crystal; symmetry; method; average electron effective mass [m_e]
TlGd2CuS4; Cmcm; DFT-r2SCAN; 0.84